HSE06+D3 gives a two-dimensional (2D) nanosheet of Se2 Te1 [C2/m, #12] (1L) an E_vac − E_VBM of 5.71 eV.
HSE06 predicts that the (10-10) surface of MgCuP [P-62m] (16.3 Å film) has an E_vac − E_VBM of 3.12 eV.
LDA predicts that the (100) surface of LiFeCl4 [I-4] (8.4 Å film) has an E_vac − E_VBM of 7.25 eV.
r2SCAN+rVV10 gives the (010) surface of CeCoC2 [Cc] (5.2 Å film) an E_vac − E_VBM of 3.25 eV.
MS0 predicts that the (11-20) surface plane of F1 Ge1 Sr1 [R-3m, #166] (4.1 Å thick layer) has an E_vac − E_VBM of 3.43 eV.
r²SCAN gives the (10-10) surface plane of ThNF (thorium nitride fluoride) [R-3m, #166] (5.7 Å thick layer) an E_vac − E_VBM of 3.83 eV.
r2SCAN+rVV10 predicts that the (001) surface of scheelite-type BaMoO4 [I41/a] (9.5 Å film) has an E_vac − E_VBM of 7.19 eV.
HSEsol predicts that the (100) surface of CsCNSe [Pnma] (4.0 Å film) has an E_vac − E_VBM of 6.28 eV.
r²SCAN predicts that the (100) surface plane of Ni1 O4 Ta1 [I41md, #109] (9.8 Å thick layer) has an E_vac − E_VBM of 7.30 eV.
GGA-PBEsol predicts that the (11-20) surface plane of Al1 B1 In1 P3 [P3m1, #156] (9.3 Å thick layer) has an E_vac − E_VBM of 5.07 eV.
HSEsol predicts that the (001) surface plane of Pb2 S3 Sn1 [Pmmn, #59] (11.8 Å thick layer) has an E_vac − E_VBM of 4.53 eV.
GAM gives the (010) surface plane of Cd2 Pb2 S3 Te1 [Cm, #8] (4.1 Å thick layer) an E_vac − E_VBM of 5.18 eV.
PBEsol+D3(BJ) predicts that the (100) surface plane of S4 Se1 Zn5 [I-4m2, #119] (3.8 Å thick layer) has an E_vac − E_VBM of 6.03 eV.
HSE06 gives B_Ge (site 3 of 4) in a sheet of Ge4 S1 Se3 (1 out of 16) an E_vac − E_VBM of 3.54 eV.
GGA-PBEsol gives the (010) surface plane of Li2 Na2 Np1 O5 [Cm, #8] (9.0 Å thick layer) an E_vac − E_VBM of 2.87 eV.
MS-PBEl gives Te_Br in a sheet of Br1 Cl1 O2 Sc2 (1 out of 4) (remark: doubtful) an E_vac − E_VBM of 6.32 eV.